Simulation summary

* LiCaVF6 in P312: r²SCAN+U average QTAIM atomic volume of Li 2.9 Å3, average QTAIM atomic volume of Ca 12.0 Å3, average QTAIM atomic volume of V 7.6 Å3, average QTAIM atomic volume of F 14.8 Å3